Calculated properties

formula  space group  case  functional  result
Ba2Ag2Se3  C2/m, monoclinic  wavelength: 850, thickness: 1500, diameter: 30, bias: 3, gap: HSE06, bands: hse06  a photodiode's simulation (drift-diffusion, with HSE06's gap and carriers and r2SCAN+rVV10's spectrum)  quantum efficiency η at λ = 850 nm 0.00 %; bandwidth-efficiency product 0.00 GHz
BaAu2GeSe4  I222, orthorhombic  -  a photodiode's simulation (drift-diffusion, with HSE06's gap and carriers and r2SCAN+rVV10's spectrum)  quantum efficiency η at λ = 850 nm 15 %
InAsSe  Pm, monoclinic  wavelength: 850, thickness: 600, diameter: 5, bias: 1.2, gap: HSE06, bands: hse06  a photodiode's simulation (drift-diffusion, with HSE06's gap and carriers and r2SCAN+rVV10's spectrum)  quantum efficiency η at λ = 850 nm 0.00 %; bandwidth-efficiency product 0.00 GHz